Simulation summary

Calculations on vanadium manganese germanide (VMn2Ge) [P4/mmm] (-1.2% (100) biaxial strain) with PBEsol+DMFT yield a largest lasting magnetic moment of any d shell in the paramagnetic regime of 0.512 μB, a largest equal-time local magnetic moment of any d shell of 1.949 μB and a mass enhancement m*/m of 1.636.

Calculations on SrPtSn2Ge [I4mm] (on the lattice of SrNiSn2Ge) with DFT-PBEsol yield a C33 of 153.8 GPa, a C44 of 37.14 GPa, a Poisson's ratio (Hill) of 0.351, a longitudinal wave speed c_L in a polycrystal of 4.137 km/s, a transverse wave speed c_T in a polycrystalline solid of 1.983 km/s and a θ_D from the mean sound velocity of 236.6 K.

Calculations on Cd2 S1 Se3 Zn2 [R3m] with Stillinger-Weber (force field) yield a Voigt–Reuss–Hill shear modulus of 32.63 GPa, a Hill Young's modulus E_H of 83.77 GPa, a C11 of 115.3 GPa, a C12 of 45.25 GPa, a C13 of 37.78 GPa and a C33 of 109.3 GPa.

Calculations on scandium indium aluminum nitride (ScInAlN3) [P3m1] with DFT-PBEsol yield an effective mass of electrons of 0.26 m0.

With rev-vdW-DF2, we obtain for Mo1 S2 Ta1 Te2 [R3m] a DOS within ~0.2 eV of E_F of 0.582 states/eV per atom.

Calculations on BaSrAgBi [F-43m] (+2% biaxial strain in the (111) plane) with PET-OMAD-S (machine-learned potential) yield a strain energy per atom of 4.575 meV atom⁻¹ and an average in-plane normal stress (+ tensile, − compressive) of 1.083 GPa.

Calculations on titanium vanadium chromium nitride (Ti2VCr2N5) [R3m] with DFT-PBEsol (remark: doubtful) yield a DOS within ~0.2 eV of E_F of 0.447 states/eV per atom.

With rVV10, we obtain for CS2 [P42/mnm] (+2.25% biaxial strain in the (001) plane) (remark: doubtful) a hole effective mass m_h* harmonically averaged over directions of 1.271 m0.

With v2-sregTM, we obtain for C1 Si2 Sn1 [Pmm2] (under 1.5 GPa pressure) (remark: doubtful: the average over energy may be far from the value at the Fermi level itself, and can even change the other way) a DOS within ~0.2 eV of E_F of 0.403 states/eV per atom.

With PBEsol+DMFT, we obtain for scandium titanium nitride (Sc2TiN3) [Cmcm] a largest lasting magnetic moment of any d shell in the paramagnetic regime of 0.094 μB, a largest equal-time local magnetic moment of any d shell of 1.378 μB and a mass enhancement m*/m of 1.126.

With DFT-PBEsol, we obtain for Al2 Co1 O8 Se1 [Cmmm] (in the unit cell of CoAl2TeO8) a DOS within ~0.4 eV of E_F of 0.243 states/eV per atom, a degree of spin polarisation around E_F of -57.18 % and a largest atomic spin magnetic moment of 0.625 μB.

With DFT-r2SCAN, we obtain for F1 Po1 Tl3 [Pm-3m] a longitudinal wave speed c_L in a polycrystal of 2.269 km/s, a transverse wave speed c_T in a polycrystalline solid of 1.186 km/s and a θ_D from the mean sound velocity of 127.1 K.

With PBEsol+DMFT, we obtain for the Hf-Al-Rh compound Hf5AlRh4 [P4/mmm] (under 6 GPa pressure) a largest lasting magnetic moment of any d shell in the paramagnetic regime of 0.068 μB, a largest equal-time local magnetic moment of any d shell of 1.237 μB and a mass enhancement m*/m of 1.049.

With DFT-HSE06, we obtain for Ag1 Br6 Mn1 Sn1 Tl1 [R3] a net magnetic moment μ of 0.5 μB per atom.

Calculations on NaHg2GaS4 [I-42m] (on the lattice of AgHg2GaS4) with PET-MAD-S 1.6 (machine-learned potential) yield a bulk modulus B_0 of 58 GPa.

With rVV10, we obtain for Ge2 H4 O2 S1 Se1 [Pc] a hole effective mass m_h* harmonically averaged over directions of 1.150 m0.

With N12-SX, we obtain for Al2 As3 Ga2 N1 [P-4m2] (+0.75% (001) biaxial strain) an onset energy of strong light absorption (abs. coeff. 10/μm) of 2.268 eV, a reflectivity at 589 nm of 30.16 %, an optical constant n at 589 nm of 3.416, an absorption index k at 589 nm of 0.256, an optical constant n at 193 nm of 2.123 and an absorption index k at 193 nm of 2.991.

With PET-OMat-S (machine-learned potential), we obtain for Cs1 Na2 Sb1 Se4 [I-42m] a bulk modulus B_0 of 16 GPa.

With DFT-r2SCAN, we obtain for Hf3ZrO8 [P-4m2] (-3% biaxial strain in the (001) plane) an average in-plane normal stress (+ tensile, − compressive) of -20.27 GPa.

Calculations on calcium zinc oxide (CaZn7O12) [Im-3] (+2% (001) biaxial strain) with vdW-DF2 yield a DOS within ~0.4 eV of E_F of 0.859 states/eV per atom.

Calculations on Br2 Ge1 I1 [C2/m] (under 2 GPa pressure) with HSE06+D3 yield an atomic volume of 34 Å^3/atom.

Calculations on the W-Fe-Pt compound WFe2Pt [I-4m2] with HSEsol yield a DOS within ~0.2 eV of E_F of 0.385 states/eV per atom, a degree of spin polarisation around E_F of -31.18 % and a largest atomic spin magnetic moment of 2.905 μB.

With PET-OMat-S (machine-learned potential), we obtain for RhC6N6H3 [P-31m] (-1.2% (0001) biaxial strain) a strain energy per atom of 0.280 meV atom⁻¹ and an average in-plane normal stress (+ tensile, − compressive) of -0.289 GPa.

Calculations on Al6 S1 Se5 [P3m1] (-3% (0001) biaxial strain) with rev-vdW-DF2 yield a computed E_g^dir of 2.442 eV.